At the HISS+SOC level, a (10-10)-oriented surface of rhombohedral ZnPbF6 (R-3, #148) (7.6 Å film) shows an electron affinity of 7.32 eV. According to r2SCAN meta-GGA, a (100)-oriented surface of tetragonal Sr2IrNiO6 (I4/m, #87) (5.5 Å film) has an electron affinity of 4.92 eV. According to mBEEF, the (11-20) surface of In3Ga2PSb4 (R3m) (8.8 Å film) has an electron affinity of 4.08 eV. At the HISS+SOC level, the (010) surface of CsSnFBr2 (P21/m) (6.6 Å film) (remark: doubtful: the cells may differ in a second way, such as a distortion that only some of them made, so their differences needn't come from the stated change) shows an electron affinity of 2.16 eV. According to HSE06 hybrid DFT, the (001) surface of AgGaOS (P21/c) (11.6 Å film) has an electron affinity of 4.13 eV. According to vdW-DF3-opt1, a (11-20)-oriented surface of trigonal YAgS2 (P3m1, #156) (8.0 Å film) has an electron affinity of 3.14 eV. At the DFT (PBEsol) level, a (100)-oriented surface of tetragonal CdHg2ZnS4 (I-42m, #121) (11.5 Å film) shows an electron affinity of 5.41 eV. At the HSE06 hybrid DFT level, a (110)-oriented surface of monoclinic LaNbO4 (4.9 Å film) shows an electron affinity of 2.07 eV. At the HSE06 hybrid DFT level, a (110)-oriented surface of xenotime HoPO4 (7.3 Å film) (remark: doubtful) shows an electron affinity of 3.89 eV. At the MS0 level, a (11-20)-oriented surface of rhombohedral SrSnS3 (R-3, #148) (10.2 Å film) shows an electron affinity of 4.49 eV. At the r2SCAN meta-GGA level, a (10-10)-oriented surface of trigonal Cs3F2Cl (P-3m1, #164) (11.4 Å film) shows an electron affinity of 0.85 eV. According to TASK, a (100)-oriented surface of orthorhombic GeO2 (Pnma, #62) (7.2 Å film) has an electron affinity of 2.94 eV. At the rev-vdW-DF2 level, a (11-20)-oriented surface of rhombohedral In4PSb3 (R3m, #160) (11.2 Å film) shows an electron affinity of 4.28 eV. According to HSE06 hybrid DFT, a (110)-oriented surface of tetragonal SrCaO2 (P4/mmm, #123) (17.4 Å film) has an electron affinity of 0.80 eV. At the SCAN+rVV10 level, the (001) surface of RbTlAu2I4 (I222) (13.0 Å film) shows an electron affinity of 3.23 eV. At the HSE06 hybrid DFT level, a (11-20)-oriented surface of rhombohedral MgLa2SnO6 (R-3, #148) (8.5 Å film) shows an electron affinity of 2.57 eV.